formula & space group & case & theory & result \\
\hline
AgIr(SO$_{4}$)$_{2}$ & C2/m & - & r²SCAN, harmonic & lowest optical phonon at Γ (negative if imaginary) by r2SCAN -28 cm⁻¹; highest phonon at Γ without the LO shift by r2SCAN 1283 cm⁻¹; lowest phonon among the waves that double the cell (negative if imaginary) by r2SCAN -50 cm⁻¹; most imaginary phonon (negative, or 0 if there is none) by r2SCAN -50 cm⁻¹; top of the phonon spectrum by r2SCAN 1284 cm⁻¹ \\
Ta$_{16}$C$_{8}$SbAs$_{7}$ & P$\bar{6}$m2 & - & r²SCAN, harmonic & lowest optical phonon at Γ (negative if imaginary) by r2SCAN 80 cm⁻¹; highest phonon at Γ without the LO shift by r2SCAN 636 cm⁻¹; lowest phonon among the waves that double the cell (negative if imaginary) by r2SCAN 48 cm⁻¹; most imaginary phonon (negative, or 0 if there is none) by r2SCAN 0 cm⁻¹; top of the phonon spectrum by r2SCAN 639 cm⁻¹; mean phonon frequency by r2SCAN 264 cm⁻¹ \\
Y$_{4}$AsTe$_{3}$ & Cmmm & - & r²SCAN, harmonic & lowest optical phonon at Γ (negative if imaginary) by r2SCAN 55 cm⁻¹; highest phonon at Γ without the LO shift by r2SCAN 214 cm⁻¹; lowest phonon among the waves that double the cell (negative if imaginary) by r2SCAN 40 cm⁻¹; most imaginary phonon (negative, or 0 if there is none) by r2SCAN 0 cm⁻¹; top of the phonon spectrum by r2SCAN 215 cm⁻¹; mean phonon frequency by r2SCAN 124 cm⁻¹ \\
Na$_{3}$Au$_{3}$Bi$_{2}$ & R$\bar{3}$m & - & r²SCAN+rVV10, harmonic & lowest optical phonon at Γ (negative if imaginary) by r2SCAN 31 cm⁻¹; highest phonon at Γ without the LO shift by r2SCAN 182 cm⁻¹; lowest phonon among the waves that double the cell (negative if imaginary) by r2SCAN -13 cm⁻¹; most imaginary phonon (negative, or 0 if there is none) by r2SCAN -13 cm⁻¹; top of the phonon spectrum by r2SCAN 183 cm⁻¹ \\
CaY2O4 & Fd-3m & - & r²SCAN, harmonic & lowest optical phonon at Γ (negative if imaginary) by r2SCAN 94 cm⁻¹; highest phonon at Γ without the LO shift by r2SCAN 561 cm⁻¹; lowest phonon among the waves that double the cell (negative if imaginary) by r2SCAN 74 cm⁻¹; most imaginary phonon (negative, or 0 if there is none) by r2SCAN 0 cm⁻¹; top of the phonon spectrum by r2SCAN 588 cm⁻¹; mean phonon frequency by r2SCAN 308 cm⁻¹ \\
MnAlCl$_{6}$ & P1 & - & harmonic phonons (r²SCAN+rVV10, with PBEsol+U's Born charges) & lowest optical phonon at Γ (negative if imaginary) by r2SCAN 98 cm⁻¹; highest phonon at Γ without the LO shift by r2SCAN 414 cm⁻¹; lowest phonon among the waves that double the cell (negative if imaginary) by r2SCAN 25 cm⁻¹; most imaginary phonon (negative, or 0 if there is none) by r2SCAN 0 cm⁻¹; top of the phonon spectrum by r2SCAN 436 cm⁻¹; mean phonon frequency by r2SCAN 209 cm⁻¹ \\
ZnBeO$_{2}$ & Pna2$_{1}$ & - & r²SCAN+rVV10, harmonic & lowest optical phonon at Γ (negative if imaginary) by r2SCAN 128 cm⁻¹; highest phonon at Γ without the LO shift by r2SCAN 822 cm⁻¹; lowest phonon among the waves that double the cell (negative if imaginary) by r2SCAN 98 cm⁻¹; most imaginary phonon (negative, or 0 if there is none) by r2SCAN 0 cm⁻¹; top of the phonon spectrum by r2SCAN 924 cm⁻¹; mean phonon frequency by r2SCAN 468 cm⁻¹ \\
Ca$_{7}$PbPd$_{8}$Te$_{8}$O$_{48}$ & P$\bar{3}$ & element: Pb & r²SCAN, harmonic & lowest optical phonon at Γ (negative if imaginary) by r2SCAN 61 cm⁻¹; highest phonon at Γ without the LO shift by r2SCAN 689 cm⁻¹; lowest phonon among the waves that double the cell (negative if imaginary) by r2SCAN 45 cm⁻¹; most imaginary phonon (negative, or 0 if there is none) by r2SCAN 0 cm⁻¹; top of the phonon spectrum by r2SCAN 691 cm⁻¹; mean phonon frequency by r2SCAN 390 cm⁻¹ \\